Simulation summary

vdW-DF3-opt1 gives the Ag_Au defect (next to 6 Au and 4 Pt) in intermetallic CaPt₄Au₈ (C2/m, No. 12) (site fraction 1/16) a density of electronic states g(E) within roughly 0.4 eV on either side of the Fermi level of 0.466 states/eV per atom.

HISS predicts that the Cu_Mn defect in intermetallic V₆MnIn (Pm3̄, No. 200) (site fraction 1/4) has a density of electronic states g(E) within roughly 0.4 eV on either side of the Fermi level of 0.611 states/eV per atom.

SCAN+rVV10 gives the neutral Zr_Pd defect in intermetallic ZrPdIn₂ (P4/mmm, No. 123) (calculated in a cell of 32 atoms) a density of electronic states g(E) within roughly 0.4 eV on either side of the Fermi level of 0.455 states/eV per atom.

HSE12s gives Ru substituting for W in WAl5 (P6322) (1 in 6) a density of electronic states g(E) within roughly 0.4 eV on either side of the Fermi level of 0.180 states/eV per atom.

OFR2 predicts that the Nb_Mo defect in molybdenum diphosphide (MoP₂) (Cmc2₁, No. 36) (site fraction 1/12) has a density of electronic states g(E) within roughly 0.4 eV on either side of the Fermi level of 0.213 states/eV per atom.

r2SCAN meta-GGA gives TaNbMoP3 (Amm2) a density of electronic states g(E) within roughly 0.4 eV on either side of the Fermi level of 0.289 states/eV per atom.

BEEF-vdW predicts that Ir₂Rh₂Zn₂AlIn (P4̄2m, No. 111) (remark: doubtful) has a density of electronic states g(E) within roughly 0.4 eV on either side of the Fermi level of 0.363 states/eV per atom.

SG4 gives intermetallic Ti₃Zn (Pm3̄m, No. 221) a density of electronic states g(E) within roughly 0.4 eV on either side of the Fermi level of 1.180 states/eV per atom.

DFT-LDA gives Rh₄SiP (R3̄m, No. 166) a density of electronic states g(E) within roughly 0.4 eV on either side of the Fermi level of 0.583 states/eV per atom.

r2SCAN+SOC predicts that the neutral Sc_Y defect in intermetallic YScAgIn (F4̄3m, No. 216) (calculated in a cell of 32 atoms) has a density of electronic states g(E) within roughly 0.4 eV on either side of the Fermi level of 0.734 states/eV per atom.

HSE12 predicts that V-phase Sc₂AlSi₂ has a density of electronic states g(E) within roughly 0.4 eV on either side of the Fermi level of 0.257 states/eV per atom.

HSE06 hybrid DFT gives Ta4CrCo7 (C2) (middle pair) (remark: doubtful: the cells may be in different spin or electronic states, so their differences needn't come from the stated change) a density of electronic states g(E) within roughly 0.4 eV on either side of the Fermi level of 0.687 states/eV per atom.

HSE06 hybrid DFT gives Y₃SnC (yttrium tin carbide) (Pm3̄m, No. 221) a density of electronic states g(E) within roughly 0.4 eV on either side of the Fermi level of 0.380 states/eV per atom.

DFT (PBEsol) predicts that the In_Mg defect in intermetallic SrMgAu₂Ga₂ (P3̄m1, No. 164) (site fraction 1/9) has a density of electronic states g(E) within roughly 0.4 eV on either side of the Fermi level of 0.389 states/eV per atom.

r2SCAN+rVV10 gives Nb6PtAl (Pm-3) a density of electronic states g(E) within roughly 0.4 eV on either side of the Fermi level of 1.116 states/eV per atom.

DFT-LDA predicts that the neutral V_Cu defect (site 2 of 4) in intermetallic Ag₂Cu₇Al₃ (Imm2, No. 44) (calculated in a cell of 36 atoms) has a density of electronic states g(E) within roughly 0.4 eV on either side of the Fermi level of 0.269 states/eV per atom.

r2SCAN meta-GGA gives the Mo_Mn defect (site 1 of 2) in Mn₃Rh₂Se₈ (manganese rhodium selenide) (C2/m, No. 12) (site fraction 1/6) (remark: not the ground state) a density of electronic states g(E) within roughly 0.4 eV on either side of the Fermi level of 0.295 states/eV per atom, a spin polarisation in the vicinity of the Fermi level of 55.61 %, a net magnetic moment of the simulation cell (spin only) of 20.99 μB and a maximum atom-resolved spin moment of 4.457 μB.

HSEsol gives a neutral Y vacancy in Y2SiS (I41/amd) (32-atom cell) a density of electronic states g(E) within roughly 0.4 eV on either side of the Fermi level of 0.310 states/eV per atom.

r2SCAN+D3(BJ)-ATM+SOC gives the neutral V_Y defect (5-fold site) in Y₈GeSe₃S₃ (R3̄m, No. 166) (calculated in a cell of 30 atoms) a density of electronic states g(E) within roughly 0.4 eV on either side of the Fermi level of 0.393 states/eV per atom.

BEEF-vdW predicts that TaPtCuZn (F-43m) has a density of electronic states g(E) within roughly 0.4 eV on either side of the Fermi level of 0.397 states/eV per atom.

DFT (PBEsol) predicts that Pd₄Ag₃Te (palladium silver telluride) (I4/mmm, No. 139) has a density of electronic states g(E) within roughly 0.4 eV on either side of the Fermi level of 0.447 states/eV per atom.

DFT (PBEsol) predicts that intermetallic Ta₈Ni₃Pt (P422, No. 89) has a density of electronic states g(E) within roughly 0.4 eV on either side of the Fermi level of 0.863 states/eV per atom, a shear modulus (VRH average) of 96.57 GPa, an E_VRH of 255.3 GPa, a maximum zone-centre vibrational frequency of the computational cell of 347.1 1/cm, an excess enthalpy over a mechanical mixture of I4/mcm Ta₂Ni and I4/mcm Ta₂Pt of -4.576 meV/atom and a Voigt-Reuss-Hill Poisson ratio ν_VRH of 0.322.

r2SCAN meta-GGA gives N substituting for O (site 3 of 4) in SrLaTi2O6 (Pmn21) (1 in 24) a density of electronic states g(E) within roughly 0.4 eV on either side of the Fermi level of 0.255 states/eV per atom.

DFT-LDA gives the neutral V_Bi defect (site 1 of 2) in Ba₈Bi₅Se (barium bismuth selenide) (I4̄, No. 82) (calculated in a cell of 28 atoms) a density of electronic states g(E) within roughly 0.4 eV on either side of the Fermi level of 0.161 states/eV per atom.

r2SCAN meta-GGA gives YWO₄ (yttrium tungsten oxide) (C2/c, No. 15) a density of electronic states g(E) within roughly 0.4 eV on either side of the Fermi level of 0.436 states/eV per atom.

HSE06 hybrid DFT gives the Ga_B defect in BaIr₂BP (I4mm, No. 107) (site fraction 1/5) a density of electronic states g(E) within roughly 0.4 eV on either side of the Fermi level of 0.201 states/eV per atom.

DFT (PBEsol) predicts that platinum trifluoride (PtF₃) (P321, No. 150) has a density of electronic states g(E) within roughly 0.4 eV on either side of the Fermi level of 0.427 states/eV per atom.

r2SCAN meta-GGA predicts that the neutral Cu_In defect in intermetallic MgCuIn₄ (I4/mcm, No. 140) (calculated in a cell of 24 atoms) has a density of electronic states g(E) within roughly 0.4 eV on either side of the Fermi level of 0.330 states/eV per atom.

r2SCAN+rVV10 gives the Mn_Ru defect in Ba₂MgRuO₆ (barium magnesium ruthenium oxide) (Fm3̄m, No. 225) (site fraction 1/4) (remark: not the ground state) a density of electronic states g(E) within roughly 0.4 eV on either side of the Fermi level of 0.402 states/eV per atom, a spin polarisation in the vicinity of the Fermi level of 75.41 %, a net magnetic moment of the simulation cell (spin only) of 7 μB and a maximum atom-resolved spin moment of 2.432 μB.

HSE06 hybrid DFT predicts that the neutral V_Cu defect (site 3 of 5) in intermetallic NiCu₅ (Amm2, No. 38) (calculated in a cell of 36 atoms) has a density of electronic states g(E) within roughly 0.4 eV on either side of the Fermi level of 0.287 states/eV per atom.

AM05 gives intermetallic TiVWMn (F4̄3m, No. 216) a density of electronic states g(E) within roughly 0.4 eV on either side of the Fermi level of 1.115 states/eV per atom.

r2SCAN+D3(BJ)+SOC gives Ta2Si (I4/mcm) a density of electronic states g(E) within roughly 0.4 eV on either side of the Fermi level of 0.489 states/eV per atom.